gas-phase dissociation WCp2H2 → WCpH2 + Cp by B2GP-PLYP-D3(BJ)//ωB97X-D3(BJ) (remark: not checked against measurements; a ground state's spin is unsure) => bond cleavage energy at 0 K 5.92 eV
the gas-phase dissociation CpH → C5H5 (SMILES [C]1=CCC=C1) + H, parent molecule: cyclopentadiene by B2GP-PLYP-D3(BJ)//ωB97X-D3(BJ) (remark: not checked against measurements) => bond cleavage energy at 0 K 4.92 eV
gas-phase bond fission of SiClBrI2 yielding SiBrI2 + Cl by ωB97M-V//ωB97X-D3(BJ) (remark: not checked against measurements) => bond cleavage energy at 0 K 4.42 eV
vapor-phase AlCl3(NH3) splitting into neutral AlCl3 and NH3 fragments by PBE0-D3(BJ)//ωB97X-D3(BJ) (remark: not checked against measurements) => bond cleavage energy at 0 K 1.60 eV
gas-phase dissociation InCl(NEtMe) → InCl + NEtMe by B2GP-PLYP-D3(BJ)//ωB97X-D3(BJ) (remark: not checked against measurements) => bond cleavage energy at 0 K 0.53 eV
gas-phase bond fission of SbOF yielding SbO + F by r²SCAN-D4//ωB97X-D3(BJ) (remark: not checked against measurements) => bond cleavage energy at 0 K 4.70 eV
gas-phase dissociation BMe(OH)2 → BMe(OH) + OH by r²SCAN-D4//ωB97X-D3(BJ) (remark: not checked against measurements) => bond cleavage energy at 0 K 6.06 eV
the gas-phase dissociation C2F3 → C2F2 + F, parent molecule: trifluorovinyl radical by CCSD(T)//ωB97X-D3(BJ) (remark: not checked against measurements) => bond cleavage energy at 0 K 3.12 eV
gas-phase dissociation Si(O)Me2 → SiMe2 + O by ωB97M-V//ωB97X-D3(BJ) (remark: not checked against measurements) => bond cleavage energy at 0 K 6.53 eV
gas-phase dissociation HfCp2Br2 → HfCpBr2 + Cp by ωB97M-V//ωB97X-D3(BJ) (remark: not checked against measurements) => bond cleavage energy at 0 K 4.02 eV
the gas-phase dissociation GaH2(PH3) → GaH2 + PH3 by ωB97M-V//ωB97X-D3(BJ) (remark: not checked against measurements) => bond cleavage energy at 0 K 0.39 eV
gas-phase bond fission of HNiPr2 yielding (CH3)2CHNHCH(CH2)CH3 + H, parent molecule: diisopropylamine by B2GP-PLYP-D3(BJ)//ωB97X-D3(BJ) (remark: not checked against measurements) => bond cleavage energy at 0 K 4.22 eV
gas-phase dissociation AlMe(NiPr2) → Al(NiPr2) + CH3 by B2GP-PLYP-D3(BJ)//ωB97X-D3(BJ) (remark: not checked against measurements) => bond cleavage energy at 0 K 1.61 eV
the gas-phase dissociation Al(nPr)Cl → Al(nPr) + Cl by B2GP-PLYP-D3(BJ)//ωB97X-D3(BJ) (remark: not checked against measurements) => bond cleavage energy at 0 K 3.70 eV
the gas-phase dissociation AlH3(OMe2) → AlH3 + Me2O by B2GP-PLYP-D3(BJ)//ωB97X-D3(BJ) (remark: not checked against measurements) => bond cleavage energy at 0 K 0.97 eV
gas-phase dissociation HfCp2F2 → HfCpF2 + Cp by r²SCAN-D4//ωB97X-D3(BJ) (remark: not checked against measurements) => bond cleavage energy at 0 K 3.81 eV
vapor-phase SbCl3(OH2) splitting into neutral SbCl3 and H2O fragments by r²SCAN-D4//ωB97X-D3(BJ) (remark: not checked against measurements) => bond cleavage energy at 0 K 0.32 eV
gas-phase dissociation SiHEt → SiH + C2H5 by PBE0-D3(BJ)//ωB97X-D3(BJ) (remark: not checked against measurements) => bond cleavage energy at 0 K 2.88 eV
vapor-phase Nb(SiH3)F4 splitting into neutral NbF4 and SiH3 fragments by B2GP-PLYP-D3(BJ)//ωB97X-D3(BJ) (remark: not checked against measurements) => bond cleavage energy at 0 K 1.84 eV
gas-phase bond fission of GeCl3(NiPr2) yielding GeCl2(NiPr2) + Cl by r²SCAN-D4//ωB97X-D3(BJ) (remark: not checked against measurements) => bond cleavage energy at 0 K 3.63 eV
gas-phase bond fission of CHF2OCH3 yielding CH3OCHF + F, parent molecule: difluoromethyl methyl ether by PBE0-D3(BJ)//ωB97X-D3(BJ) (remark: not checked against measurements) => bond cleavage energy at 0 K 5.16 eV
gas-phase dissociation LaMe2(OH) → LaMe2 + OH by B2GP-PLYP-D3(BJ)//ωB97X-D3(BJ) (remark: not checked against measurements) => bond cleavage energy at 0 K 5.25 eV
the gas-phase dissociation Mg(EtCp)2 → Mg(EtCp) + EtCp by r²SCAN-D4//ωB97X-D3(BJ) (remark: not checked against measurements) => bond cleavage energy at 0 K 3.23 eV
gas-phase dissociation Ru(acac)2 → Ru(acac) + acac, acac: acetylacetonato by r²SCAN-D4//ωB97X-D3(BJ) (remark: not checked against measurements; a ground state's spin is unsure) => bond cleavage energy at 0 K 4.75 eV
the gas-phase dissociation InMeF → InF + CH3 by B2GP-PLYP-D3(BJ)//ωB97X-D3(BJ) (remark: not checked against measurements) => bond cleavage energy at 0 K 0.41 eV
gas-phase dissociation InMe2(NMe2) → InMe(NMe2) + CH3 by CCSD(T)//ωB97X-D3(BJ) (remark: not checked against measurements) => bond cleavage energy at 0 K 2.75 eV
the gas-phase dissociation SiMe3F → SiMe3 + F by CCSD(T)//ωB97X-D3(BJ) (remark: not checked against measurements) => bond cleavage energy at 0 K 6.89 eV
gas-phase dissociation PCl2(OEt) → PCl2 + OEt by CCSD(T)//ωB97X-D3(BJ) (remark: not checked against measurements; a structure keeps a stray imaginary mode) => bond cleavage energy at 0 K 3.81 eV
the gas-phase dissociation LuOF → LuF + O by ωB97M-V//ωB97X-D3(BJ) (remark: not checked against measurements) => bond cleavage energy at 0 K 4.95 eV
gas-phase dissociation Sn(OH)(dmap) → Sn(dmap) + OH, dmap: 1-dimethylamino-2-propoxo by ωB97M-V//ωB97X-D3(BJ) (remark: not checked against measurements) => bond cleavage energy at 0 K 4.17 eV
the gas-phase dissociation CrOCl → CrO + Cl by r²SCAN-D4//ωB97X-D3(BJ) (remark: not checked against measurements) => bond cleavage energy at 0 K 4.40 eV
the gas-phase dissociation Mo(EtCp)(CO)(NO) → Mo(CO)(NO) + EtCp by ωB97M-V//ωB97X-D3(BJ) (remark: not checked against measurements; the double hybrid and the other functionals disagree; a ground state's spin is unsure) => bond cleavage energy at 0 K 4.59 eV